* VW2CN2 (C2, No. 5): HSE06 hybrid DFT ΔEf -0.56 eV atom⁻¹
* AgCuBr6 (R-3, No. 148): r2SCAN meta-GGA ΔEf -0.26 eV atom⁻¹
* Zr4V2C3 (P31m): optB88-vdW ΔEf -0.50 eV atom⁻¹
* LaNiCuZn (R3m, No. 160): PET-OMat-S (machine-learned potential) ΔEf -0.31 eV atom⁻¹
* TiVSi2 (P2/m): DFT-LDA (remark: doubtful: it includes the strain energy of another functional's geometry) ΔEf -0.49 eV atom⁻¹
* YLuInO2 (I4mm, No. 107): optPBE-vdW ΔEf -2.59 eV atom⁻¹
* Rb3TlCl4 (I4/mmm, No. 139): PET-OMat-S (machine-learned potential) ΔEf -1.86 eV atom⁻¹
* rock-salt GaP (Fm-3m): GGA-PBEsol ΔEf -0.06 eV atom⁻¹ [observed: GaP (F-43m): formation enthalpy -103.8 kJ/mol (from red phosphorus)]
* Cu2TlAlSe2S2 (P1): GGA-PBEsol ΔEf -0.46 eV atom⁻¹
* Al6P4AsSb (P3m1): DFT-LDA (remark: doubtful: it includes the strain energy of another functional's geometry) ΔEf -0.46 eV atom⁻¹
* AuInS2 (P-4m2): PET-OMAD-S (machine-learned potential) ΔEf -0.27 eV atom⁻¹
* NbMo2CN2 (Amm2, No. 38): SevenNet-0 (machine-learned potential) ΔEf -0.46 eV atom⁻¹